DFT results

Mo3 Ta2 V1 (101) (P4/mmm) (11.9 Å thick) was studied in DFT (r2SCAN), where its surface energy equals 3.25 J m-2.
Within DFT (PBEsol), the (110) surface of HfZr2NbN4 (P4/mmm) (4.5 Å film) is found to have a surface energy of 1.58 J m-2.
Within DFT (PBEsol), the (11-20) surface of RbMgCrF6 (P312) (7.8 Å film) is found to have a surface energy of 0.65 J m-2.
Within HISS+SOC, Fr2 I4 Sn1 (100) (I4/mmm) (9.2 Å thick) (remark: doubtful: it includes the strain energy of another functional's geometry) is found to have a surface energy of 0.10 J m-2.
Ge1 Pd2 (100) (I4/mmm) (13.9 Å thick) was studied in DFT (LDA) (remark: doubtful: it includes the strain energy of another functional's geometry), where its surface energy equals 1.42 J m-2.
Within PET-OMAD-S (machine-learned potential), Hg1 Na2 Se4 Sn1 (100) (I-4) (13.5 Å thick) is found to have a surface energy of 0.18 J m-2.
The (110) surface of Pt5Ge2 (C2/c) (9.9 Å film) was studied in PET-MAD-S 1.6 (machine-learned potential) (remark: doubtful), where its surface energy equals 1.70 J m-2.
Within PET-OMat-S (machine-learned potential), Ta1 W1 (311) (Fd-3m) (3.9 Å thick) is found to have a surface energy of 3.04 J m-2.